WC predicts that Hf2N2O [C2/m] has a theoretical bandgap of 1.92 eV.
GW (G0W0 from PBEsol) predicts that β-NaS (+2% biaxial strain in the (0001) plane) has a theoretical bandgap of 2.91 eV.